Computed values

Calculations on Sc2Rh6C (Fm-3m) with r2SCAN+rVV10 yield a volume of 14 Å³/atom.
Calculations on TlNaSe2 (I4/mcm) with HSE06+D3 yield a formation energy per atom of -0.7 eV per atom.
With r2SCAN+rVV10, we obtain for CsLiBeCl4 (I-4) a density of 2.42 g/cm^3, an energy above the lowest-energy combination of other phases of 52 meV atom⁻¹ and a cohesive energy Ec of 3.67 eV per atom.
With r²SCAN, we obtain for CsOCN (P4mm) (window: 50 400) a frequency of the most intense Raman mode in the 50–400 cm⁻¹ range of 81 cm-1, a Raman scattering efficiency of the strongest peak in the 50–400 cm⁻¹ range of 381.1 10⁻⁹ per cm and steradian, a Raman efficiency summed over all non-longitudinal modes between 50 and 400 cm⁻¹ of 592.8 10⁻⁹ per cm and steradian, an integrated intensity of the strongest Raman peak between 50 and 400 cm⁻¹ relative to the whole spectrum of 58 % and a highest Γ-point phonon frequency without LO–TO splitting of 2210 cm-1.
Calculations on Ni3Li2P (P-3m1) with PBE yield a volume of 10 Å³/atom.
Calculations on Cd8Ag5Pd3 (P4/mmm) with r²SCAN yield a density of 10.11 g/cm^3, an energy above the lowest-energy combination of other phases of 4 meV atom⁻¹, a cohesive energy Ec of 2.41 eV per atom and a density of states at the Fermi energy of 0.30 per eV per atom.
With r2SCAN+rVV10, we obtain for CrSeI (Pmmn) a density of 5.21 g/cm^3, an energy above the lowest-energy combination of other phases of 6 meV atom⁻¹ and a cohesive energy Ec of 3.38 eV per atom.
With r²SCAN, we obtain for AgBaSb (P63/mmc) an optical dielectric constant of 12.49.
Calculations on K4H (P-3m1) with r2SCAN+rVV10 yield a formation energy per atom of -0.1 eV per atom.
With vdW-DF-cx, we obtain for AuAlO2 (R-3m) a net magnetic moment μ of 0.0 μ_B/atom.
Calculations on GaHTe (Cmc21) with r2SCAN+D4 yield a density of 4.96 g/cm^3 and an energy above the lowest-energy combination of other phases of 67 meV atom⁻¹.
With r²SCAN, we obtain for Ru2LaSi2 (I4/mmm) an e-ph-limited resistivity at 300 K, minimised over current direction of 10.08 μΩ·cm, a ratio of the resistivity along the least conductive direction to that along the most conductive of 2.46, a phonon contribution to the resistivity at 77 K (Ziman formula, r2SCAN meta-GGA) of 2.39 μΩ·cm, a phonon-limited (1/ρ)(dρ/dT) at T = 300 K from r2SCAN of 0.38 % per K, a r2SCAN Drude scattering time τ at 300 K of 16.7 fs and an unscreened plasma frequency ωp from the r²SCAN functional of 4.19 eV.
With HSE06, we obtain for Mg15H22F8 (C2/m) a computed minimum direct band gap of 5.97 eV, a density of 1.25 g/cm^3 and an energy above the lowest-energy combination of other phases of 50 meV atom⁻¹.
Calculations on Hf4C2NCl2 (P-3m1) with r2SCAN+rVV10 yield a density of 10.13 g/cm^3, an energy above the lowest-energy combination of other phases of 35 meV atom⁻¹, a cohesive energy Ec of 7.16 eV per atom and a density of states at the Fermi energy of 0.27 per eV per atom.
With HSE06, we obtain for Al2PbS4 (Cccm) a computed minimum direct band gap of 3.48 eV.
With r2SCAN, of the electrons alone, we obtain for CsLi2O3H3 (P21/m) a refractive index of 1.598 and a double refraction of 0.009.
With PBEsol, we obtain for Ca3NaN (P3m1) a volume of 29 Å³/atom.
With r²SCAN, we obtain for PdLi3HF2 (R3m) an e-ph-limited resistivity at 300 K, minimised over current direction of 26.35 μΩ·cm, a ratio of the resistivity along the least conductive direction to that along the most conductive of 486.97, a phonon contribution to the resistivity at 77 K (Ziman formula, r2SCAN meta-GGA) of 5.37 μΩ·cm, a phonon-limited (1/ρ)(dρ/dT) at T = 300 K from r2SCAN of 0.45 % per K, a r2SCAN Drude scattering time τ at 300 K of 8.6 fs and an unscreened plasma frequency ωp from the r²SCAN functional of 3.80 eV.
With phonons alone in r2SCAN, at 300 K, we obtain for ZnPtLa4 (Pmn21) a mean free path of conduction electrons at 300 K with the r2SCAN meta-GGA of 1.2 nm.
Calculations on AlGaP2N4 (P1) with HSE06 yield a computed band gap of 3.1 eV.
Calculations on LaB3N4 (P-62c) with r²SCAN yield an optical dielectric constant of 5.57, a frequency of the softest optical mode at the Brillouin-zone center of 106 cm-1 and a highest Γ-point phonon frequency including LO–TO splitting of 1300 cm-1.
Calculations on BeCuPdMg (P4/nmm) with r²SCAN yield a room-temperature resistivity of 7 μΩ·cm.
Calculations on Na4O3 (P2/m) with r²SCAN yield a formation energy per atom of -1.2 eV per atom.
With HSE06, we obtain for In3TeI (Cmcm) a computed band gap of 0.0 eV.